Simulation summary

Within r2SCAN+rVV10, AgSbBr6 (P42/m) is found to have an electric field gradient V<sub>zz</sub> at Ag of 4.35 ×10²¹ V/m², an electric field gradient asymmetry η at the silver nucleus of 0.00, an electric field gradient V<sub>zz</sub> at Sb of -3.61 ×10²¹ V/m², an electric field gradient asymmetry η at the antimony nucleus of 0.04, a magnitude of C<sub>Q</sub>(Sb) of 47.4 MHz and a highest nuclear quadrupole resonance frequency of antimony of 14.2 MHz.

Within r2SCAN+U+rVV10 shifted to the HSE06 gap, Fe<sub>3</sub>(O<sub>2</sub>)<sub>4</sub>(PO<sub>4</sub>)<sub>2</sub> (P-1) is found to have a n at 589 nm along the indicatrix axis 21° from the crystallographic c axis of 1.67, a n(589 nm) at 15° from the a axis of 1.69 and a principal refractive index at 589 nm (42° from b) of 1.89.

the Zr-Ni-Pt compound Zr<sub>2</sub>Ni<sub>3</sub>Pt<sub>3</sub> (Pmmm) was studied in r2SCAN, where its average volume of zirconium atoms by Bader partitioning equals 11.7 Å3, its average volume of nickel atoms by Bader partitioning equals 12.5 Å3 and its average volume of platinum atoms by Bader partitioning equals 18.8 Å3.

CrVO4 (Pmn21) was studied in r2SCAN+U, where its depth of the other spin channel's band edge below the valence band maximum equals 1.03 eV and its energy of the other spin channel's band edge above the conduction band minimum equals 0.22 eV.